Calculated properties

crystal, case, functional, remark, result
monoclinic HfO₂, "rhodium at an interstitial site, charge +2, spin 1/2, about Ci symmetry, nucleus: Rh with 4 O at 2.00 to 2.01 Å and 2 Hf at 2.57 Å, part of the defect and with the most spin", PBEsol on HSE06 geometries, -, spin density integrated over the atom's Voronoi cell 0.718 electrons
"aqueous conversion of [Ce(SO4)(OH)(H2O)7]⁺ (tricapped trigonal prismatic, singlet, ligand bound by 1 sulfuryl O) to [Ce(SO4)(OH)(H2O)5]⁺ (square antiprismatic, singlet, ligand bound by 2 sulfuryl O)", "balanced by liquid water; ligand, in any protonation state: sulfate", LC-ωPBE-D3(BJ)/SMD//B3LYP-D4 with no outer waters, not checked against measurements, standard Gibbs free energy change at 25 °C -27.9 kJ mol⁻¹
a 4-layer stack of InSe in AbbA BccB AbbA BaaB stacking, "sites lettered from the bottom, anions in capitals", optB86b-vdW, not checked against measurements; sensitive to the choice of valence shells, interlayer binding energy per interface 18.72 meV/Å²
"perovskite CaTiO₃:Na,F (1 Na_Ca + 1 F_O per 8 f.u.)", "configuration: lowest-energy found, stress: none, space group: Pm", r2SCAN+rVV10, not checked against measurements, average Ca bond length 2.460 angstrom; length of the shortest bond to any calcium atom 2.298 angstrom; effective coordination number of Ca 7.7; maximum Ca displacement from the ideal position 0.35 angstrom; average Na bond length 2.462 angstrom; length of the shortest bond to any sodium atom 2.235 angstrom
hexagonal wurtzite GaN with 2.08% anion-site P doping, "supercell of Ga₄₈PN₄₇, σ_ij = 0 for all components", r2SCAN+rVV10, -, average AIM (Bader) charge of Ga 1.65 e; average AIM (Bader) charge of N -1.66 e; average AIM (Bader) charge of P -1.11 e
hafnon (HfSiO₄), "germanium substituting for hafnium, charge +1, spin 1/2, about C1 symmetry, nucleus: Si with 4 O at 1.57 to 1.67 Å, 1.67 Å from the atom with the most spin", hybrid DFT (HSE06), the isotropic part lacks core polarization, isotropic hyperfine constant a(²⁹Si) 27.1 MHz; anisotropic HF interaction constant b for ²⁹Si (defined by A∥ = a + 2b) -0.70 MHz
cubic diamond (C), "defect pair of the carbon self-interstitial and a substitutional arsenic atom, charge +2, C1 but nearly Cs symmetry, local vibrational mode: the 2nd highest of 3 found about its light atoms", HSE06 at r2SCAN's lattice, -, harmonic vibrational wavenumber 1661 cm^-1
the aqueous reaction HCl + Ti(OH)3(OTiF2(OH)) → TiF2Cl(OH) + Ti(OH)4, "undissociated molecules at 1 mol/L in pure water, no explicit solvent", DLPNO-CCSD(T)/CBS//B3LYP-D4 plus ωB97M-V/SMD solvation, checked against only a few measurements, ΔG of reaction (25 °C) 4.3 kJ mol⁻¹